{"formula": "amorphous SiO2 with 4.1 OH per nm²", "case": "etch step (*O)2Si(OH)2 + HF(g) → (*O)2SiF(OH) + H2O(g) (HF replacing OH), at a site where one Si atom starts bonded to O at 1.60, O at 1.63, O at 1.64, O at 1.64 Å, 1.45 nm² cell", "xc": "transition-state theory on ωB97M-V//r2SCAN+rVV10", "remark": "r2SCAN+rVV10 missed its lab check on barriers; one patch of a glass that a learned potential made; one site of one small amorphous model; the surface is metastable, as it has a lower form", "lg(r/s⁻¹) per free surface site at 25 °C, starting from the gas at a pressure of 1 Torr": -3.7, "lg(r/s⁻¹) per free surface site at 250 °C, starting from the gas at a pressure of 1 Torr": -1.2, "lg(r/s⁻¹) per free surface site at 600 °C, starting from the gas at a pressure of 1 Torr": 0.2, "log10 of the unimolecular rate constant in s⁻¹ at 25 °C, adsorbed state to transition state": -2.4, "log10 of the unimolecular rate constant in s⁻¹ at 250 °C, adsorbed state to transition state": 3.7, "log10 of the unimolecular rate constant in s⁻¹ at 600 °C, adsorbed state to transition state": 6.9}
{"formula": "amorphous Si3N4 with 4.3 NH2 and 4.3 NH per nm² versus amorphous SiO2 with 4.1 OH per nm²", "case": "initial uptake of MoCl5 after the inhibitor acetylacetone (enol) (100 Pa; a layer with a one-molecule gap in each cell wherever it stays), precursor at 10 Pa", "xc": "transition-state theory on optB88-vdW//r2SCAN+rVV10 (no better than guessing on published processes)", "remark": "r2SCAN+rVV10 missed its lab check on sticking probabilities; first steps on ideal surfaces, not a film's selectivity; one patch of a glass that a learned potential made; the slab has a lower form; this approach missed its lab check on selectivity; uptake on Si3N4 may be too high; uptake on SiO2 may be too low", "decadic logarithm of the uptake rate ratio r(Si3N4)/r(SiO2) at 400 °C": -6.9, "decadic logarithm of the uptake rate ratio r(Si3N4)/r(SiO2) at 550 °C": -6.0}
{"formula": "Al3Sc", "sg": "Pm-3m, #221", "case": "self-supporting film (orientation (111), thickness 1.18 nm), 5 atomic layers thick, top surface covered by an ordered oxygen overlayer at 3.5 atoms nm⁻²", "xc": "RPBE on rescaled r2SCAN geometries", "remark": "this method missed its lab check on elements' work functions", "average work function of the top and bottom surfaces [eV]": 4.14}
{"formula": "bare TiN(100)", "case": "reaction Ru(dmbd)(CO)3 → Ru(dmbd)(CO)2* + CO* (Ru(dmbd)(CO)3 = tricarbonyl(2,3-dimethylbutadiene)ruthenium) at a full inhibitor layer of butanal (bound by butanal → C4H7O* + ½ H2; 5.6 per nm²), 1.78 nm² cell, gas at 10 Pa", "xc": "transition-state theory on rev-vdW-DF2//r2SCAN+rVV10", "remark": "not checked against measurements; a higher saddle may lie on the way; from a constrained structure, not a true saddle; the inhibitors move aside, over an unknown barrier; the product can fall back, so it assumes a further step that takes 1 s; the true top may be higher; with estimated vibrations", "log10(net TOF / s⁻¹) at 150 °C, without competing reactions": -44.7, "log10(net TOF / s⁻¹) at 250 °C, without competing reactions": -39.3, "log10(net TOF / s⁻¹) at 350 °C, without competing reactions": -35.6}
{"formula": "single Sn atom on S-deficient freestanding monolayer 1T-TiS2, with a closest pair of S atoms removed from the top and bottom surfaces", "xc": "r2SCAN+rVV10", "remark": "this method missed its lab check; includes a lasting relaxation of the sheet; the empty opening is metastable", "binding energy at the most stable site, relative to the free atom (positive = bound) [eV]": 3.32, "saddle-point energy for permeation relative to the free atom [eV]": -1.59, "energy relative to bulk Sn at its deepest site [eV]": 0.07, "transition-state energy of through-layer migration, bulk tin as reference [eV]": 1.80, "lowest-energy-site energy with respect to an adatom on the pristine monolayer [eV]": 0.13, "energy change from an adatom on the pristine sheet to the transition state for crossing the sheet [eV]": 1.86}
{"formula": "F⁻ attack on a SiH3-GeH3 cluster representing SiGe with Si–Ge bond rupture in aqueous medium", "case": "3 additional explicit water molecules, 1 M etchant, associative mechanism", "xc": "LC-ωPBE-D3(BJ)/SMD//B3LYP-D4", "remark": "this method missed its lab check; the change with temperature is unreliable; ωB97M-V's barriers for Ge and SiGe are far above those from measured etch rates", "log10 of the Eyring rate constant per bond (s⁻¹) at 80 °C and 1 M etchant": -1.8}
{"formula": "breaking of the Si-N bond in a cluster model of SiCN, Si(NH2)3-N(CH3)2, on reaction with H3PO4 in the aqueous phase", "case": "3 additional explicit water molecules, 1 M etchant, associative mechanism", "xc": "r2SCAN-D4/SMD//B3LYP-D4", "remark": "this method missed its lab check; the change with temperature is unreliable; probably overstates the barrier, as another protonated group would leave first; ωB97M-V's Si-N barriers are far below those from measured etch rates", "log10 of the Eyring rate constant per bond (s⁻¹) at 80 °C and 1 M etchant": 5.8, "log10 of the Eyring rate constant per bond (s⁻¹) at 160 °C and 1 M etchant": 7.2}
{"formula": "Cu", "sg": "Fm-3m, #225", "case": "self-supporting film (orientation (110), thickness 1.77 nm), 14-layer slab", "xc": "DFT (r2SCAN)", "remark": "this method missed its lab check on elements' work functions", "Φ [eV]": 4.43}
{"formula": "beta-Si3N4", "case": "hydrogen-aluminum pair (H_i–Al_Si), charge 0, C1 symmetry, local vibrational mode: the 2nd highest of 5, a bend or wag of H across its bond to N", "xc": "DFT (r2SCAN)", "ν_harm(¹⁵N) − ν_harm(¹⁴N) for substitution of one N at a distance of 1.06 Å from the defect H [cm⁻¹]": -2.5}
{"formula": "adsorbate-free Ru (0001) facet", "case": "surface Ru atom (bonded to H and 9 Ru; level with the adsorbate-free surface's top heavy atom; one of 2 alike) beside the adsorbed product of the step NH2* → NH* + H* (earlier: NH2 is adsorbed alone), areal coverage of 0.99 per square nanometer", "xc": "r2SCAN ΔSCF on r2SCAN+rVV10 geometries", "remark": "the product may have lower forms", "Ru 3d5/2 core-level binding energy (CLBE, Fermi-level reference, aligned to one measured peak) [eV]": 279.72, "Ru 3d5/2 binding energy shift relative to the substrate peak [eV]": -0.28, "initial-state contribution to the Ru 3d5/2 core-level shift relative to the substrate peak [eV]": -0.21, "final-state term of ΔEB(Ru 3d5/2) relative to the substrate peak [eV]": -0.07}
{"formula": "ordered In0.125Al0.875N", "sg": "Cm, #8", "case": "substitutional oxygen impurity at the nitrogen site (ON), ordered alloy, 4b site with 3 Al and 1 In nearest neighbors at an average distance of 1.92 Å", "xc": "DD-RSH-CAM", "remark": "a lower state may be missing; a charge may not be stable; this method missed its lab check on levels", "emission linewidth at 300 K for hole capture by the 0 charge state [eV]": 0.69}
{"formula": "Si vacancy close to the interface of a Si0.75Ge0.25 epilayer pseudomorphically strained to Si(001)", "case": "interface 1, 3.4 Å into Si0.75Ge0.25, 4×Si coordination", "xc": "hybrid DFT (HSE06)", "remark": "one site in one model; a metastable level; a nearby site is lower; a lower state of another sort isn't counted; this method missed its lab check", "ET,vert(0→-1) − EV(Si0.75Ge0.25) [eV]": 0.71, "structural relaxation energy after vertical charging, q = 0 to q = -1 [eV]": 0.08, "ET,vert(-1→0) − EV(Si0.75Ge0.25) [eV]": 0.44, "structural relaxation energy after vertical charging, q = -1 to q = 0 [eV]": 0.19, "1D configuration coordinate offset ΔQ, charge states 0/-1 [amu^½ Å]": 2.9}
{"formula": "HfO2 with the monoclinic P21/c structure, Yb acceptors on 6.25% of the cation sublattice, O-site vacancies (1.56%) providing charge compensation", "case": "fully relaxed Hf30Yb2O63 supercell, one special quasi-random structure", "xc": "DFT (r2SCAN)", "remark": "not checked against measurements", "mean optical dielectric constant": 4.49}
{"formula": "the aqueous equilibrium [Ru(H2O)6]²⁺ + C3H3N2⁻ ⇌ [Ru(C3H4N2)(OH)(H2O)4]⁺ + H2O", "case": "ligand, in any protonation state: pyrazole", "xc": "PBE0-D3(BJ)/SMD//B3LYP-D4 with 12 explicit outer waters", "remark": "the same calculation in ωB97M-V/SMD missed its lab check; the method's mean absolute error on like measurements is 2.2 log units; a structure keeps a stray imaginary mode", "binding constant expressed as log10 K at 25 °C": 15.9}
{"formula": "rhombohedral BaTiO3", "case": "arsenic at an interstitial site (As_i)", "xc": "DD-RSH-CAM", "remark": "a lower state may be missing; an unsure finite-size correction; this method missed its lab check", "(3+/5+) level relative to the valence band maximum [eV]": 1.91, "(3+/5+) level's depth below the conduction band minimum [eV]": 3.39}
{"formula": "the gas-phase reaction [Nb(NMe2)5]2 → 2 Nb(NMe2)5", "xc": "ωB97M(2)//PBE0-D3(BJ)", "remark": "not checked against measurements; the dimer is a loose pair", "dissociation enthalpy (T = 298 K) [kJ mol⁻¹]": 30.6}